First-principles data

yttrium scandium platinum antimonide YScPt2Sb2 (P-4m2) / DFT-LDA / alloy formation enthalpy from the F-43m parent compounds YPtSb and ScPtSb: 10.99 meV atom⁻¹